{"formula": "capacitor stack at 0 V (film: wurtzite Al0.67Sc0.33N (0001), both electrodes: Zr-terminated ZrB2 (0001))", "case": "8 cation planes thick, ordered alloy with zigzag chains of the rarer cation, AlB2-type ZrB2 strained to fit the film, abrupt single-domain model, at the interface that the polarization points away from", "xc": "r²SCAN+rVV10", "remark": "not checked against measurements", "N(film)–Zr(electrode) contacts per unit interface area [per nm²]": 32.6, "shortest N(film)–Zr(electrode) distance [Å]": 2.41, "average N–Zr contact length (N in the film, Zr in the electrode) [Å]": 2.54, "Al(film)–Zr(electrode) contacts per unit interface area [per nm²]": 21.7, "shortest Al(film)–Zr(electrode) distance [Å]": 2.97, "average Al–Zr contact length (Al in the film, Zr in the electrode) [Å]": 3.00}
{"formula": "shorted parallel-plate capacitor made of (0001)-oriented WZ Al0.75Sc0.25N and (111)-oriented, nitrogen-terminated ZrN electrodes", "case": "8 cation planes thick, ordered alloy with zigzag chains of the rarer cation, rock-salt ZrN strained to fit the film, single domain, at the interface that the polarization points away from", "xc": "r²SCAN+rVV10", "remark": "not checked against measurements; an electrode reconstructed; an interface reacted; the film reconstructed here", "N(film)–Zr(electrode) contacts per unit interface area [per nm²]": 11.1, "shortest N(film)–Zr(electrode) distance [Å]": 2.16, "average N–Zr contact length (N in the film, Zr in the electrode) [Å]": 2.18, "Sc(film)–N(electrode) contacts per unit interface area [per nm²]": 2.8, "shortest Sc(film)–N(electrode) distance [Å]": 2.26, "average Sc–N contact length (Sc in the film, N in the electrode) [Å]": 2.26}